Computed values

Q: What does DFT-LDA give for Na2Sb2S3Te in Cm (remark: doubtful)?
A: The frequency of the highest optical mode at Γ in the computed cell is 239.3 1/cm.

Q: What does MACE-MPA-0 (machine-learned potential) give for ScAlO3 in Cm?
A: The frequency of the highest optical mode at Γ in the computed cell is 709.1 1/cm.